DFT results

Cr$_3$Fe$_2$O$_{12}$ (P2$_1$/c, No. 14), at the lattice parameters of Fe$_2$Se$_3$O$_{12}$
functional: r2SCAN+rVV10
calculated bandgap: 1.1 eV